- monoclinic Cu2 Na2 Te4 Zr1 (space group #12): MACE-MPA-0 (machine-learned potential) volume 26.1 Å³ per atom
- trigonal Al1 C2 Ti2 V1 (space group #156): PBEsol volume 11.8 Å³ per atom